First-principles data

When the O–H complex (O_i–H_i) in sapphire (Al2O3) (charge -1) is calculated with r2SCAN (remark: such values missed their lab check), the initial-state O 1s binding-energy shift from the perfect crystal (one atom 0.8 Å from the defect's centre) is -0.39 eV, the initial-state O 1s binding-energy shift from the perfect crystal (one atom 1.4 Å from the defect's centre) is -1.98 eV, the initial-state O 1s binding-energy shift from the perfect crystal (one atom 2.4 Å from the defect's centre) is -0.30 eV, the initial-state O 1s binding-energy shift from the perfect crystal (one atom 2.5 Å from the defect's centre) is -0.50 eV, the initial-state O 1s binding-energy shift from the perfect crystal (one atom 2.9 Å from the defect's centre) is -1.17 eV and the initial-state O 1s binding-energy shift from the perfect crystal (one atom 3.0 Å from the defect's centre) is -0.31 eV.